Compound & Space group & Case & Theory & Remark & Result \\
\hline
TaNbVW & - & film with its surfaces parallel to the (110) planes, about 11 Å thick & DFT (r2SCAN) & - & density of states within about 0.2 eV of the Fermi level 1.189 states/eV per atom \\
BiTeSe4 & P2/m & - & r2SCAN+D3(BJ) & - & density of states within about 0.2 eV of the Fermi level 0.507 states/eV per atom \\
(110) Ni$_3$Ga$_2$Al surface & #123 & 6.1 Å film & DFT (PBEsol) & - & density of states within about 0.2 eV of the Fermi level 0.620 states/eV per atom \\
(110) HfNb$_2$Mo surface & #123 & 4.6 Å film & DFT (PBEsol) & - & density of states within about 0.2 eV of the Fermi level 1.444 states/eV per atom \\
YZn2Ga2 & P4/nmm & (100) surface, 6.1 Å film & DFT (PBEsol) & doubtful: the cells may differ in a second way, such as a distortion that only some of them made, so their differences needn't come from the stated change & density of states within about 0.2 eV of the Fermi level 0.346 states/eV per atom \\
(11-20) CoNiCu$_2$ surface & #187 & 3.7 Å film & hybrid DFT (HSE06) & - & density of states within about 0.2 eV of the Fermi level 0.189 states/eV per atom; spin polarisation near the Fermi level 4.61 % \\
Sr$_2$ZnAl$_3$ & #8 & - & OFR2 & - & density of states within about 0.2 eV of the Fermi level 0.409 states/eV per atom \\
Sr2CuGe2 & C2/m & - & DFT (r2SCAN) & - & density of states within about 0.2 eV of the Fermi level 0.464 states/eV per atom \\
(110) Ba$_2$ZnIn surface & #225 & 8.7 Å film & AM05 & - & density of states within about 0.2 eV of the Fermi level 0.834 states/eV per atom \\
(001) Y$_2$Au surface & #62 & 13.3 Å film & HISS & - & density of states within about 0.2 eV of the Fermi level 0.681 states/eV per atom \\
TaPd2Cu & I4/mmm & (100) surface, 7.7 Å film & DFT (r2SCAN) & - & density of states within about 0.2 eV of the Fermi level 0.730 states/eV per atom \\
HfTiSi & - & (101) film, about 10 Å thick (on the ordered crystal's own axes), with Ta for the outermost Ti & DFT (r2SCAN) & - & density of states within about 0.2 eV of the Fermi level 0.904 states/eV per atom \\
TiV$_2$ & - & film with its surfaces parallel to the (10-10) planes, about 13 Å thick & hybrid DFT (HSE06) & - & density of states within about 0.2 eV of the Fermi level 1.101 states/eV per atom \\
Sc$_3$Pd$_2$Zn & - & film with its surfaces parallel to the (110) planes, about 9 Å thick, with Cu for the outermost Pd & DFT (PBEsol) & - & density of states within about 0.2 eV of the Fermi level 0.975 states/eV per atom \\
TiTaMo3 & Fmm2 & (010) surface, 9.1 Å film & DFT (r2SCAN) & - & density of states within about 0.2 eV of the Fermi level 0.937 states/eV per atom \\
(0001) Fe$_7$Co$_2$ surface & #164 & 14.6 Å film & DFT (PBEsol) & - & density of states within about 0.2 eV of the Fermi level 0.892 states/eV per atom; spin polarisation near the Fermi level -13.59 %; largest spin moment on one atom 2.836 μB \\